(CH3)2NNH2* → N(CH3)2* + NH2* on the Rh(111) surface with 1.9 (EtCp) nm⁻² preadsorbed, in-plane cell area 1.57 nm² / harmonic transition-state theory on RPBE//rev-vdW-DF2 (remark: any barrier to entering the layer is left out; may be too fast, as any rise to the separated fragments isn't counted) / log10 of the reaction probability per collision from the gas (300 °C, if the layer doesn't block it): -7.4
reaction MoCp(CO)2(NO)* → Mo(CO)2(NO)* + (Cp)* on Mo(110) precovered with 9.1 CO per nm², in-plane cell area 1.75 nm² / harmonic transition-state theory on RPBE//rev-vdW-DF2 (remark: a lower path may have been missed; any barrier to entering the layer is left out; only an estimate, as no saddle converged; may be too fast, as any rise to the separated fragments isn't counted) / log10 of the reaction probability per collision from the gas (300 °C, if the layer doesn't block it): -25.4
reaction Ru(CH2CHCH2)2(cod)* → Ru(cyclo[CCH2CH2CHCHCH2CH2CH])(CH2CHCH2)2* + H* on Ru(0001) precovered with 10.1 H per nm², 1.59 nm² cell, cod: 1,5-cyclooctadiene / harmonic transition-state theory on r2SCAN+rVV10//rev-vdW-DF2 (remark: the same calculation in rev-vdW-DF2 missed its lab check on clean surfaces' barriers; the search may have missed a lower arrangement of the layer; any barrier to entering the layer is left out; may be too fast, as any rise to the separated fragments isn't counted) / log10 of the reaction probability per collision from the gas (300 °C, if the layer doesn't block it): 0.0